{"formula": "orthorhombic BaMg5Zn2", "sg": "Immm, #71", "xc": "r2SCAN", "ωp [eV]": 4.95, "rms Fermi velocity ⟨v_F²⟩^(1/2) [×10⁵ m/s]": 6.91, "ρ·λ [×10⁻¹⁶ Ω m²]": 14.6, "lowest Drude plasma frequency [eV]": 4.39, "Drude plasma energy (maximum over directions) [eV]": 5.82, "resistivity × MFP along the best axis [×10⁻¹⁶ Ω m²]": 10.9}